Calculated properties

Task: estimate the rev-vdW-DF2 result for the reaction SiH3Cl* → SiH3* + Cl* on Si-terminated CoSi2(111) precovered with 5.4 Co per nm² (1.12 nm² cell) (remark: the barrier may be too low, as DFT didn't follow the whole path).
Answer: Si-Cl distance in the transition state (breaking bond) 3.26 Å, magnitude of the transition state's imaginary frequency (rigid slab) 64 cm-1, net Bader charge on the adsorbate in the transition state -0.35 e and zero-point correction to the forward barrier 0.02 eV